Calculated properties

HSE06 run on CaPbTi2O6 (P4mm) finished: calculated max. energy gap near EF = 3.223 eV, calculated E_LUMO − E_HOMO = 3.223 eV